Computed values

Q: What does HSE06 give for an Os_Zr center in monoclinic zirconium dioxide [P2_1/c] (charge +2, spin 1, about C1 symmetry, nucleus: Zr with 7 O at 2.04 to 2.27 Å, 3.46 Å from the atom with the most spin) (remark: hardly checked against measurements for such a metal; the isotropic part is numerically unsure by about 3 MHz; the isotropic part lacks core polarization)?
A: The smallest-magnitude principal value of the ⁹¹Zr hyperfine tensor is -5.15 MHz, the A(⁹¹Zr) principal value (middle in magnitude) is -5.61 MHz and the largest-magnitude principal value of the ⁹¹Zr hyperfine tensor is -8.40 MHz.

Q: What does HSE06 give for the (Si_Hf + F_O) complex in ordered Hf0.5Zr0.5O2 [Pc] (polar orthorhombic phase, Hf and Zr in alternate (001) planes, charge 0, spin 1/2, on the O site with 2 Hf and 1 Zr at a mean 2.11 Å, about C1 symmetry, nucleus: Zr with 7 O at 2.10 to 2.29 Å, 3.3 Å from the atom with the most spin) (remark: this charge is never the stable one; the isotropic part is numerically unsure by about 3 MHz; the isotropic part lacks core polarization)?
A: The smallest-magnitude principal value of the ⁹¹Zr hyperfine tensor is -5.35 MHz, the A(⁹¹Zr) principal value (middle in magnitude) is -5.73 MHz and the largest-magnitude principal value of the ⁹¹Zr hyperfine tensor is -8.14 MHz.

Q: What does HSE06 give for the (F_O + F_O) complex in zircon-type ZrSiO4 (charge +1, spin 1/2, about C2 symmetry, nucleus: Zr with 6 O at 2.14 to 2.33 Å and 2 F at 2.32 Å, with the most spin) (remark: hardly checked against measurements for such a metal; this charge is never the stable one; much of the isotropic part may be the PAW potential's error; the isotropic part is numerically unsure by about 3 MHz; the orbital term is left out, and may be large; the isotropic part lacks core polarization)?
A: The smallest-magnitude principal value of the ⁹¹Zr hyperfine tensor is 134 MHz, the A(⁹¹Zr) principal value (middle in magnitude) is 147 MHz and the largest-magnitude principal value of the ⁹¹Zr hyperfine tensor is 222 MHz.

Task: estimate the HSE06 result for Mg on Al's site next to Zr on Al's site in wurtzite AlN [P63mc] (charge +1, spin 1/2, about Cs symmetry, nucleus: Zr with 5 N at 2.03 to 2.91 Å, part of the defect, 5.03 Å from the atom with the most spin) (remark: the isotropic part is numerically unsure by about 3 MHz; rough, as it's sensitive to the k-mesh; the isotropic part lacks core polarization).
Answer: smallest-magnitude principal value of the ⁹¹Zr hyperfine tensor -3.72 MHz, A(⁹¹Zr) principal value (middle in magnitude) -3.85 MHz and largest-magnitude principal value of the ⁹¹Zr hyperfine tensor -6.11 MHz